{"compound": "diamond-cubic Ge", "system": "vacancy–gallium defect pair (VGe–GaGe), at the measured lattice, charge -2, spin 1/2, about Cs symmetry, nucleus: Ge with 4 Ge at 2.45 to 2.52 Å, 2.52 Å from the atom with the most spin, mean of 2 alike", "method": "r²SCAN on HSE06 geometries", "remark": "probably depends on the cell's size; sensitive to the k-mesh; rough, as it's sensitive to the k-mesh; the isotropic part lacks core polarization", "⁷³Ge isotropic HF parameter a [MHz]": -19.6, "⁷³Ge axial hyperfine parameter b (defined by A∥ = a + 2b) [MHz]": -3.24}